First-principles data

Cu3VSe2S2 in Cmm2 was studied in r2SCAN, where its average on-site IFC (Cu) equals 94 N/m, its average on-site IFC (V) equals 334 N/m, its average on-site IFC (Se) equals 154 N/m and its average on-site IFC (S) equals 173 N/m.
Within r2SCAN+rVV10, RbFeSe2 in #15 is found to have an average on-site IFC (Rb) of 26 N/m, an average on-site IFC (Fe) of 173 N/m and an average on-site IFC (Se) of 107 N/m.
AuSn in #62 was studied in r2SCAN, where its average on-site IFC (Au) equals 65 N/m and its average on-site IFC (Sn) equals 66 N/m.
Hg3BeS4 in #121 was studied in r2SCAN, where its average on-site IFC (Hg) equals 68 N/m, its average on-site IFC (Be) equals 113 N/m and its average on-site IFC (S) equals 128 N/m.
MnFeSiO4 in #62 was studied in r2SCAN+U, where its average on-site IFC (Mn) equals 149 N/m, its average on-site IFC (Fe) equals 143 N/m, its average on-site IFC (Si) equals 708 N/m and its average on-site IFC (O) equals 267 N/m.
Within r2SCAN, gadolinium disilicate in #14 is found to have an average on-site IFC (Gd) of 201 N/m, an average on-site IFC (Si) of 747 N/m and an average on-site IFC (O) of 295 N/m.
Within r2SCAN, Hf3O3N2 in #63 is found to have an average on-site IFC (Hf) of 364 N/m, an average on-site IFC (O) of 208 N/m and an average on-site IFC (N) of 288 N/m.
Within r2SCAN+rVV10, CaBi2S4 in Pnma is found to have an average on-site IFC (Ca) of 61 N/m, an average on-site IFC (Bi) of 104 N/m and an average on-site IFC (S) of 82 N/m.
Within r2SCAN, Y3AgSiS7 in P63 is found to have an average on-site IFC (Ag) of 118 N/m, an average on-site IFC (Y) of 101 N/m, an average on-site IFC (Si) of 306 N/m and an average on-site IFC (S) of 135 N/m.
Within r2SCAN, CoNb4S8 in P63/mmc is found to have an average on-site IFC (Co) of 91 N/m, an average on-site IFC (Nb) of 276 N/m and an average on-site IFC (S) of 177 N/m.
Bi4MnS7 in #12 was studied in r2SCAN, where its average on-site IFC (Bi) equals 96 N/m, its average on-site IFC (Mn) equals 60 N/m and its average on-site IFC (S) equals 83 N/m.
Within r2SCAN, ZrCrSi in #62 is found to have an average on-site IFC (Zr) of 179 N/m, an average on-site IFC (Cr) of 140 N/m and an average on-site IFC (Si) of 176 N/m.
NaLi2Ba3H9 in #164 was studied in r2SCAN, where its average on-site IFC (Na) equals 77 N/m, its average on-site IFC (Li) equals 53 N/m, its average on-site IFC (Ba) equals 72 N/m and its average on-site IFC (H) equals 37 N/m.
Gd2W4O15 in P21/c was studied in r2SCAN, where its average on-site IFC (Gd) equals 210 N/m, its average on-site IFC (W) equals 1031 N/m and its average on-site IFC (O) equals 282 N/m.
CaMgSe2 in #123 was studied in r2SCAN, where its average on-site IFC (Ca) equals 104 N/m, its average on-site IFC (Mg) equals 34 N/m and its average on-site IFC (Se) equals 85 N/m.
Ag2Cr2SnS6 in #12 was studied in r2SCAN, where its average on-site IFC (Ag) equals 82 N/m, its average on-site IFC (Cr) equals 196 N/m, its average on-site IFC (Sn) equals 180 N/m and its average on-site IFC (S) equals 150 N/m.
Within r2SCAN+U, K4CoO4 in #137 is found to have an average on-site IFC (K) of 47 N/m, an average on-site IFC (Co) of 429 N/m and an average on-site IFC (O) of 140 N/m.
Within r2SCAN, NdMgSi2 in I41/amd is found to have an average on-site IFC (Nd) of 99 N/m, an average on-site IFC (Mg) of 81 N/m and an average on-site IFC (Si) of 140 N/m.
chalcopyrite-type LiPN2 was studied in r2SCAN, where its average on-site IFC (Li) equals 70 N/m, its average on-site IFC (P) equals 773 N/m and its average on-site IFC (N) equals 435 N/m.
Within r2SCAN, Y3NiAl3Ge2 in #189 is found to have an average on-site IFC (Y) of 131 N/m, an average on-site IFC (Ni) of 83 N/m, an average on-site IFC (Al) of 95 N/m and an average on-site IFC (Ge) of 117 N/m.
Within r2SCAN+U, pyrochlore Lu2V2O7 is found to have an average on-site IFC (Lu) of 192 N/m, an average on-site IFC (V) of 289 N/m and an average on-site IFC (O) of 191 N/m.
ferroelectric sodium nitrite was studied in r2SCAN, where its average on-site IFC (Na) equals 46 N/m, its average on-site IFC (N) equals 604 N/m and its average on-site IFC (O) equals 348 N/m.
Within r2SCAN, MgP2 in #64 is found to have an average on-site IFC (Mg) of 70 N/m and an average on-site IFC (P) of 173 N/m.
Within r2SCAN+U, Fe2InSnO6 in #1 is found to have an average on-site IFC (Fe) of 200 N/m, an average on-site IFC (In) of 260 N/m, an average on-site IFC (Sn) of 389 N/m and an average on-site IFC (O) of 194 N/m.
Within r2SCAN, MgCr5Se8 in #216 is found to have an average on-site IFC (Mg) of 99 N/m, an average on-site IFC (Cr) of 141 N/m and an average on-site IFC (Se) of 119 N/m.
Within r2SCAN, SrGa2Si2O8 feldspar is found to have an average on-site IFC (Sr) of 89 N/m, an average on-site IFC (Ga) of 411 N/m, an average on-site IFC (Si) of 754 N/m and an average on-site IFC (O) of 328 N/m.
MnAs2S4 in #12 was studied in r2SCAN+rVV10, where its average on-site IFC (Mn) equals 83 N/m, its average on-site IFC (As) equals 132 N/m and its average on-site IFC (S) equals 106 N/m.
Within r2SCAN, Li2Nb2SeS3 in #156 is found to have an average on-site IFC (Li) of 32 N/m, an average on-site IFC (Nb) of 305 N/m, an average on-site IFC (Se) of 176 N/m and an average on-site IFC (S) of 172 N/m.
Within r2SCAN, Mn2Al3 in P4132 is found to have an average on-site IFC (Mn) of 140 N/m and an average on-site IFC (Al) of 118 N/m.
Within r2SCAN, Ca3RuO6 in #148 is found to have an average on-site IFC (Ca) of 134 N/m, an average on-site IFC (Ru) of 580 N/m and an average on-site IFC (O) of 167 N/m.
CuAlSeS in #24 was studied in r2SCAN, where its average on-site IFC (Cu) equals 61 N/m, its average on-site IFC (Al) equals 184 N/m, its average on-site IFC (Se) equals 160 N/m and its average on-site IFC (S) equals 165 N/m.
Within r2SCAN, RbDyO2 in #166 is found to have an average on-site IFC (Rb) of 54 N/m, an average on-site IFC (Dy) of 227 N/m and an average on-site IFC (O) of 127 N/m.